Calculated properties

ωB97M-V//ωB97X-D3(BJ) predicts that the gas-phase dissociation AlF(OH)2⁺ → AlF(OH) + OH⁺ (remark: not checked against measurements) has a 0 K dissociation energy of 7.09 eV.

rev-vdW-DF2 gives an adlayer of atomic N on N-terminated ε-TaN(10-11) (slab area 1.12 × 10⁻¹⁴ cm² per cell) (remark: not checked against measurements; the surface itself rearranges; at best metastable in rev-vdW-DF2; a forced packing, past saturation; may be far too high, as forms that rebuild the surface were set aside) an average formation energy per adsorbate with respect to N$_{2}$ gas, 12.5 adsorbates/nm² of 0.96 eV.

DFT-PBEsol gives Cl substituting for Si at the (114)[1-10] symmetric tilt grain boundary in C11b WSi2 (one solute atom per 0.82 nm²) (remark: not checked against measurements) a Rice-Wang ΔW$_{sep}$ per solute, no solute migration to a better surface site after cleavage (< 0 embrittling) of -2.57 eV.

r2SCAN+rVV10 predicts that an epitaxial Ag film lattice-matched in plane to bare cubic TaN(100) (2 atomic layers thick) (remark: a soft, vacancy-free slab, unlike the real crystal; the slab's layers can slide, which moves energies by 0.2 eV) has an electronic work function (EWF) of 4.12 eV, a shortest adlayer–N(substrate) interatomic distance, first adlayer of 2.36 Å, a net Bader charge per atom of the first layer of 0.02 e, a surface-layer spin moment per atom, magnitude, from Hirshfeld analysis of 0.00 μ_B and a surface-layer d-band centre with respect to the Fermi level of -4.22 eV.